{"formula": "TiN(111), with a full layer of O in the places of the next N, and H on one O in three", "case": "C atom (bonded to 3 H and In; one of 3 alike) of intact adsorbed InMe3, coverage 1.08 per nm²", "xc": "r2SCAN on r2SCAN+rVV10 geometries", "remark": "an idealized termination", "net Bader charge of the carbon atom in the ground state [e]": -0.43}
{"formula": "clean Ru(0001)", "case": "C atom (bonded to 3 H and S) of intact adsorbed MeSO3H, adsorption density 0.99 nm⁻²", "xc": "r2SCAN on r2SCAN+rVV10 geometries", "remark": "at best metastable, as a reacted form is lower", "net Bader charge of the carbon atom in the ground state [e]": -0.21}
{"formula": "non-crystalline InGaZnO₄ carrying 6.9 OH per nm² of surface", "case": "C atom (bonded to O and 2 C) of intact adsorbed hexafluoroacetylacetone (enol), adsorption density 0.86 nm⁻²", "xc": "r2SCAN on r2SCAN+rVV10 geometries", "remark": "one small patch, and a learned potential made the glass; the surface is metastable, as it has a lower form; at best metastable, as a reacted form is lower; a bond of the surface opens", "net Bader charge of the carbon atom in the ground state [e]": 0.56, "Bader atomic charge q(C) in the core-hole final state, hole charge counted [e]": -0.53, "adsorbate Bader electron gain in the core-hole state (overstates charge transfer)": 0.23}
{"formula": "gaseous tris(methylcyclopentadienyl)yttrium (Y(MeCp)3)", "case": "C atom (bonded to H, 2 C and Y; C-C 1.41 to 1.42 Å, C-Y 2.65 Å; one of 6 alike), isolated, in vacuum", "xc": "r2SCAN on r2SCAN+rVV10 geometries", "net Bader charge of the carbon atom in the ground state [e]": -0.25, "Bader atomic charge q(C) in the core-hole final state, hole charge counted [e]": -1.28, "range (max − min) of C 1s shifts over like atoms in the initial-state approximation [eV]": 0.06}
{"formula": "bare Mo(110)", "case": "C atom (bonded to 3 F and C; C-F 1.34 to 1.36 Å, C-C 1.51 Å) of intact adsorbed hexafluoroacetylacetone (enol), coverage 0.89 per nm²", "xc": "r2SCAN on r2SCAN+rVV10 geometries", "net Bader charge of the carbon atom in the ground state [e]": 1.80, "Bader atomic charge q(C) in the core-hole final state, hole charge counted [e]": 0.81, "adsorbate Bader electron gain in the core-hole state (overstates charge transfer)": 0.65}
{"formula": "non-crystalline SiO₂ carrying 4.1 OH per nm² of surface", "case": "C atom (in a molecule with no bond to the surface; bonded to 3 H and C; one of 6 alike) of intact adsorbed SiH2(NHtBu)2, adsorption density 0.69 nm⁻²", "xc": "r2SCAN on r2SCAN+rVV10 geometries", "remark": "one small patch, and a learned potential made the glass; the surface is metastable, as it has a lower form", "net Bader charge of the carbon atom in the ground state [e]": 0.11, "Bader atomic charge q(C) in the core-hole final state, hole charge counted [e]": -1.10, "adsorbate Bader electron gain in the core-hole state (overstates charge transfer)": 0.06, "range (max − min) of C 1s shifts over like atoms in the initial-state approximation [eV]": 0.52}
{"formula": "clean C54 TiSi₂(001) surface", "case": "C atom (in C4H10Ga; bonded to 3 H and C; one of 2 alike) of reacted GaEt3 (split into C4H10Ga (on Si and Ti) and C2H5 (on Si and Ti)), adsorption density 0.64 nm⁻²", "xc": "r2SCAN on r2SCAN+rVV10 geometries", "remark": "the thin slab distorts; the surface is metastable, as it has a lower form; other products may be lower", "net Bader charge of the carbon atom in the ground state [e]": 0.09, "Bader atomic charge q(C) in the core-hole final state, hole charge counted [e]": -1.09, "adsorbate Bader electron gain in the core-hole state (overstates charge transfer)": 0.51, "range (max − min) of C 1s shifts over like atoms in the initial-state approximation [eV]": 0.11}
{"formula": "bare GaAs(110)", "case": "C atom (in C2H5Zn; bonded to 2 H, C and Zn) of reacted ZnEt2 (split into C2H5Zn (on As) and C2H5 (on Ga)), coverage 0.74 per nm²", "xc": "r2SCAN on r2SCAN+rVV10 geometries", "remark": "other products may be lower", "net Bader charge of the carbon atom in the ground state [e]": -0.25, "Bader atomic charge q(C) in the core-hole final state, hole charge counted [e]": -1.15, "adsorbate Bader electron gain in the core-hole state (overstates charge transfer)": 0.34}
{"formula": "gaseous (ethyldimethylamine)trihydridoaluminium (AlH3(NEtMe2))", "case": "C atom (bonded to 3 H and C), isolated, in vacuum", "xc": "r2SCAN on r2SCAN+rVV10 geometries", "net Bader charge of the carbon atom in the ground state [e]": 0.01, "Bader atomic charge q(C) in the core-hole final state, hole charge counted [e]": -1.14}
{"formula": "pristine (010) facet of Pnma NiSi (smallest lattice constant b)", "case": "C atom (bonded to 3 H and Zn, and to Ni of the surface) of intact adsorbed ZnMe2, adsorption density 0.89 nm⁻²", "xc": "r2SCAN on r2SCAN+rVV10 geometries", "remark": "the thin slab distorts; the surface is metastable, as it has a lower form; at best metastable, as a reacted form is lower", "net Bader charge of the carbon atom in the ground state [e]": -0.49, "Bader atomic charge q(C) in the core-hole final state, hole charge counted [e]": -1.24, "adsorbate Bader electron gain in the core-hole state (overstates charge transfer)": 0.55}
{"formula": "4H-silicon carbide", "case": "V_{C}–F_{C} pair, 4H polytype, charge state +3, at the C site with 4 Si neighbors at 1.89 Å and the C site with 4 Si neighbors at 1.88–1.90 Å", "xc": "r2SCAN", "remark": "the vacancy's electrons may be shared out unevenly", "Bader effective charge of an individual C atom at a distance of 4.6 Å from the defect center [e]": -2.68}
{"formula": "clean W(110)", "case": "C atom (in CH3; bonded to 3 H, and to 3 W of the surface) of the adsorbed product of the step SiMe3* → SiMe2* + Me* (earlier: SiMe3(NMe2) dissociates at its bond to NMe2), adsorption density 0.88 nm⁻²", "xc": "r2SCAN on r2SCAN+rVV10 geometries", "remark": "the product may have lower forms", "net Bader charge of the carbon atom in the ground state [e]": -0.61, "Bader atomic charge q(C) in the core-hole final state, hole charge counted [e]": -1.30, "adsorbate Bader electron gain in the core-hole state (overstates charge transfer)": 0.66}